Calculated properties

CsTl$_4$Sb$_2$ [R$\bar{3}$m]; r²SCAN+rVV10; plasma frequency along a: 4.09 eV; plasma frequency along b: 4.09 eV; plasma frequency along c: 1.20 eV; highest plasma frequency of any direction: 4.09 eV
Sc3Ir2 [P-3m1]; r²SCAN+rVV10; plasma frequency along a: 3.30 eV; plasma frequency along b: 3.30 eV; plasma frequency along c: 4.68 eV; highest plasma frequency of any direction: 4.68 eV